{"compound": "diamond cubic Si", "space_group": "Fd-3m", "system": "Zn on Si's site, net spin 1 μB at charge -1 and 0 μB at charge -2", "method": "DD-r2SCAN", "remark": "this level is far from its measurements; such values missed their lab check", "emission linewidth at 0 K for electron capture by the -1 charge state [eV]": 0.15}
{"compound": "4H-SiC", "space_group": "P6_3mc", "system": "P-for-C substitution paired with a Si monovacancy, hexagonal (h) C site and quasicubic (k) Si site, spin moment 1 μB (q = -2) and 0 μB (q = -3), metastable at q = -3", "method": "HISS", "remark": "the same atoms are lower as another defect; such values missed their lab check", "emission FWHM at 0 K for hole capture in charge state -3 [eV]": 0.40}
{"compound": "HfZrO4", "space_group": "Pc", "system": "vacancy of O, on the O site with 2 Hf + 2 Zr neighbours at a mean 2.19 Å, net spin 0 μB at charge 0 and 1 μB at charge -1, in a metastable form at charge 0", "method": "DD-r2SCAN", "remark": "the host also self-traps holes; such values missed their lab check", "emission FWHM at 0 K for hole capture in charge state -1 [eV]": 0.50}
{"compound": "hexagonal La2O3", "system": "O monovacancy, O site, CN = 6 (La), d_avg = 2.73 Å, M = 0 μB (q = 0), 1 μB (q = -1)", "method": "HISS", "remark": "one charge is never the lowest (negative U); the host also self-traps holes; such values missed their lab check", "emission FWHM at 0 K for hole capture in charge state -1 [eV]": 0.48}
{"compound": "baddeleyite-type HfO2", "system": "Hf self-interstitial, spin-polarized, total moment 1 μB at charge state +1 and 0 μB at charge state 0, not the lowest-energy structure but a metastable one at charge state +1", "method": "HISS", "remark": "the host also self-traps holes; such values missed their lab check", "emission FWHM at 0 K for hole capture in charge state 0 [eV]": 0.45}
{"compound": "sphalerite (ZnS)", "system": "Sn-for-Zn substitution, spin state with total moment 0 μB for defect charge +2 and 1 μB for defect charge +1", "method": "DD-r2SCAN", "remark": "such values missed their lab check", "emission linewidth at 0 K for electron capture by the +2 charge state [eV]": 0.39, "emission FWHM at 0 K for hole capture in charge state +1 [eV]": 0.35}
{"compound": "α-quartz SiO2", "system": "C-for-O substitution paired with H in an interstitial position, spin state with total moment 0 μB for defect charge +1 and 1 μB for defect charge 0", "method": "HSE06", "remark": "such values missed their lab check", "emission linewidth at 0 K for electron capture by the +1 charge state [eV]": 0.66}
{"compound": "β-Si3N4", "system": "Ge-for-N substitution, N site, CN = 3 (Si), d_avg = 1.73 Å, M = 1 μB (q = +2), 0 μB (q = +1)", "method": "HISS", "remark": "one charge is never the lowest (negative U); such values missed their lab check", "emission linewidth at 0 K for electron capture by the +2 charge state [eV]": 0.66}
{"compound": "cubic C", "space_group": "Fd-3m", "system": "Hg at a substitutional site, spin state with total moment 1 μB for defect charge -1 and 0 μB for defect charge -2", "method": "HSE06", "remark": "such values missed their lab check", "emission linewidth at 0 K for electron capture by the -1 charge state [eV]": 0.15, "emission FWHM at 0 K for hole capture in charge state -2 [eV]": 0.16}
{"compound": "zinc-blende SiGe", "space_group": "F-43m", "system": "interstitial B, an ordered alloy, net spin 1 μB at charge 0 and 0 μB at charge -1, in a metastable form at charge 0", "method": "HSE06", "remark": "one charge is never the lowest (negative U); such values missed their lab check", "emission linewidth at 0 K for electron capture by the 0 charge state [eV]": 0.14}
{"compound": "monoclinic ZrO2", "space_group": "P21/c", "system": "Te on O's site, on the O site with 3 Zr neighbours at a mean 2.09 Å, net spin 0 μB at charge +2 and 1 μB at charge +1, in a metastable form at charge +1", "method": "r2SCAN", "remark": "it has rearranged away from the named sites; one charge is never the lowest (negative U); the host also self-traps holes; such values missed their lab check", "emission FWHM at 0 K for hole capture in charge state +1 [eV]": 0.49}
{"compound": "zinc blende GaAs", "system": "Cr-for-Ga substitution, spin state with total moment 2 μB for defect charge +1 and 3 μB for defect charge 0", "method": "DD-r2SCAN", "remark": "may be a broken-symmetry spin state; such values missed their lab check", "emission linewidth at 0 K for electron capture by the +1 charge state [eV]": 0.11}
{"compound": "bixbyite In2O3", "system": "Fe-for-In substitution, In site, CN = 6 (O), d_avg = 2.19 Å, M = 4 μB (q = +1), 5 μB (q = 0)", "method": "HISS", "remark": "such values missed their lab check", "emission linewidth at 0 K for electron capture by the +1 charge state [eV]": 0.59}
{"compound": "zinc-blende InP", "space_group": "F-43m", "system": "vacancy of P, net spin 1 μB at charge 0 and 0 μB at charge -1", "method": "DD-r2SCAN", "remark": "one charge is never the lowest (negative U); such values missed their lab check", "emission FWHM at 0 K for hole capture in charge state -1 [eV]": 0.15}
{"compound": "alpha-Al2O3", "space_group": "R-3c", "system": "S on O's site, net spin 1 μB at charge +5 and 0 μB at charge +4", "method": "HISS", "remark": "it has rearranged away from the named sites; an unsure charge correction; such values missed their lab check", "emission linewidth at 0 K for electron capture by the +5 charge state [eV]": 0.64}
{"compound": "diamond-cubic Ge", "system": "Se at a substitutional site, spin state with total moment 1 μB for defect charge +1 and 0 μB for defect charge 0", "method": "r2SCAN", "remark": "depends on the cell's size; such values missed their lab check", "emission linewidth at 0 K for electron capture by the +1 charge state [eV]": 0.02, "emission FWHM at 0 K for hole capture in charge state 0 [eV]": 0.03}
{"compound": "hexagonal GaN", "system": "N self-interstitial, spin state with total moment 2 μB for defect charge +1 and 1 μB for defect charge 0", "method": "HISS", "remark": "such values missed their lab check", "emission linewidth at 0 K for electron capture by the +1 charge state [eV]": 0.44, "emission FWHM at 0 K for hole capture in charge state 0 [eV]": 0.53}
{"compound": "wurtzite AlN", "space_group": "P63mc", "system": "N on Al's site, net spin 0 μB at charge 0 and 1 μB at charge -1, in a metastable form at charge 0", "method": "r2SCAN", "remark": "a lower electronic state was found; such values missed their lab check", "emission linewidth at 0 K for electron capture by the 0 charge state [eV]": 0.51, "emission FWHM at 0 K for hole capture in charge state -1 [eV]": 0.51}
{"compound": "monoclinic indium gallium zinc oxide InGaZnO4", "space_group": "P2/m", "system": "S-for-O substitution, ordered-cation cell, O site, neighbours 2 Ga + 2 Zn, d_avg = 2.03 Å, M = 1 μB (q = +1), M = 0 μB (q = 0), metastable at q = 0", "method": "DD-r2SCAN", "remark": "one charge is never the lowest (negative U); such values missed their lab check", "emission linewidth at 0 K for electron capture by the +1 charge state [eV]": 0.45, "emission FWHM at 0 K for hole capture in charge state 0 [eV]": 0.39}
{"compound": "zinc blende GaP", "space_group": "F-43m", "system": "Ru-for-Ga substitution, spin state with total moment 2 μB for defect charge -1 and 3 μB for defect charge -2", "method": "DD-r2SCAN", "remark": "the spin is unsure; such values missed their lab check", "emission linewidth at 0 K for electron capture by the -1 charge state [eV]": 0.14, "emission FWHM at 0 K for hole capture in charge state -2 [eV]": 0.15}
{"compound": "monoclinic Ga2O3", "system": "Ga monovacancy, Ga site type: 4 × O at mean 1.84 Å, spin polarization 1 μB at q = -2 and 0 μB at q = -3, metastable minimum used for q = -3", "method": "DD-r2SCAN", "remark": "one charge is never the lowest (negative U); an unsure charge correction; the host also self-traps holes; such values missed their lab check", "emission FWHM at 0 K for hole capture in charge state -3 [eV]": 0.59}